We ran r2SCAN on LaAuC2O6 (space group #15) and found that its highest longitudinal-optic (LO) polar mode frequency is 1635 cm⁻¹. When La4SbTe2Se (space group #10) (absolute temperature 600 K) is calculated with r2SCAN+rVV10, the median mean free path of heat carriers is 30 nm, the median heat-carrier speed is 2.2 km s⁻¹ and the median relaxation time τ of the heat carriers is 12 ps. We ran r2SCAN + SOC on Bi2Se2S (space group #71) (remark: The undoped crystal's own electrons and holes change the coefficient by 10 μV/K or more up to 10¹⁹ per cm³ at 300 K, up to 10²⁰ at 600 K and up to 10²⁰ at 900 K, and the second set's often at heavier doping and lower temperature too. Those values, of which some even have their sign reversed, hang on the gap, and on giving electrons and holes the same relaxation time. r2SCAN usually makes a gap too narrow. HSE06 gives these bands a gap of 0.10 eV) and found that its undoped electrical conductivity over relaxation time at 300 K is 0.67 ×10¹⁸ per Ω m s, its undoped electrical conductivity over relaxation time at 600 K is 3.5 ×10¹⁸ per Ω m s and its undoped electrical conductivity over relaxation time at 900 K is 9.0 ×10¹⁸ per Ω m s. We ran r2SCAN + SOC on holes in BaAgNbS4 (space group P21/m) and found that its peak τ-scaled power factor σS²/τ at 300 K is 11 ×10¹⁰ W/(m K² s), its peak τ-scaled power factor σS²/τ at 600 K is 26 ×10¹⁰ W/(m K² s) and its peak τ-scaled power factor σS²/τ at 900 K is 33 ×10¹⁰ W/(m K² s).